First-principles data

PtHf4N3 in P63/mmc (no spin) was studied in r²SCAN, where its volume equals 13.4 Å³/atom.
WZ GaAs was studied in r²SCAN, where its electronic part of the relative permittivity at the r²SCAN level equals 11.09. As measured, GaAs (cubic, F-43m) has an electronic permittivity of 10.9.
A neutral N vacancy defect in TiSi$_{2}$N$_{4}$ in P6$_{3}$/mmc, #194 (N-rich) was studied in r²SCAN, where its defect formation enthalpy ΔH$_{f}$ equals 1.90 eV.
Within r²SCAN, Ni$_{8}$Zn$_{3}$GeSi$_{12}$ in Imm2, #44 is found to have a mass density of 5.61 g/cc, an E$_{compound}$ − E$_{competing}$ phases of 20 meV per atom, a cohesive energy per atom of 4.57 eV per atom and a total DOS at the Fermi energy of 0.23 per eV per atom.
A neutral Ag vacancy defect in Tl$_{2}$AgAuHfTe$_{4}$ in Pccm, #49 was studied in r²SCAN, where its change in total supercell magnetisation on introducing a vacancy equals 0.00 μB.
A (001) slab of calcium scandium oxide CaSc$_{4}$O$_{6}$ in Cmcm, #63 was studied in r²SCAN, where its surface energy γ equals 1.21 J m⁻².
Within r²SCAN, the potassium bismuth oxide KBiO$_{3}$ in Pn-3, #201 is found to have a bulk modulus B$_{0}$ of 65 GPa.
the potassium strontium chromium phosphide KSr$_{5}$Cr$_{8}$P$_{8}$ in Amm2, #38 was studied in r2SCAN+rVV10, where its net magnetic moment μ equals 0.00 μB/atom.
Pt5Ga3 in Cmmm was studied in r²SCAN, where its elastic shear modulus equals 54 GPa and its Young modulus equals 149 GPa.
Cs$_{7}$NaPt$_{4}$Br$_{8}$Cl$_{16}$ in Cmm2, #35 was studied in HSEsol, where its volume equals 30.7 Å³/atom.
the calcium yttrium oxide Ca$_{5}$Y$_{2}$O$_{7}$ in I4/mmm, #139 was studied in HSE, where its mass density equals 4.24 g/cc and its E$_{compound}$ − E$_{competing}$ phases equals 96 meV per atom.
Within r²SCAN, Sc$_{2}$HfC$_{2}$I in P6$_{3}$/mmc, #194 is found to have a bulk modulus B$_{0}$ of 114 GPa.
Within G0W0 with spin-orbit coupling, Si$_{15}$As$_{16}$P$_{2}$S$_{15}$ in P1, #1 is found to have a calculated E$_{g}$ of 1.17 eV.
the nickel gallium silicide Ni$_{8}$GaSi$_{15}$ in F-43m, #216 was studied in r²SCAN, where its volume equals 13.1 Å³/atom.
Within r²SCAN, the silver bismuth niobium oxide Ag$_{2}$BiNbO$_{6}$ in R3, #146 is found to have a volume of 14.1 Å³/atom.
Within GGA-PBEsol, a (211) slab of vanadium nickel germanide V$_{6}$NiGe in Pm-3, #200 is found to have a vacuum work function of 4.22 eV.
Within RPBE, Zr24Au10C12PS in P21/m (compare: elements) is found to have a RPBE band gap of 0.00 eV.
MgPtO$_{2}$(OH)$_{2}$ in P6$_{3}$/m, #176 was studied in r²SCAN, where its bulk modulus B$_{0}$ equals 56 GPa.
the Hf-Os-Au-Hg compound Hf$_{3}$Os$_{2}$AuHg in Cmmm, #65 was studied in revTPSS, where its E$_{f}$ equals -0.48 eV per atom.
Within r²SCAN, Ho5Zr3Ir2Al2 in F-43m is found to have an elastic shear modulus of 35 GPa and a Young modulus of 93 GPa.
Within r²SCAN, Sc2(CN2)3 in P63/mcm is found to have an elastic shear modulus of 19 GPa and a Young modulus of 50 GPa.
A (10-1) slab of SrCaLaBiO$_{6}$ in Pc, #7 was studied in r²SCAN, where its surface energy γ equals 1.15 J m⁻².
Within DFT-LDA, a (01-15) slab of titanium vanadium carbide TiV$_{2}$C$_{2}$ in R-3m, #166 is found to have a vacuum work function of 4.68 eV.
A (211) slab of ordered Cs$_{0.125}$K$_{0.875}$ in Fm-3m, #225 was studied in r²SCAN, where its surface energy γ equals 0.11 J m⁻².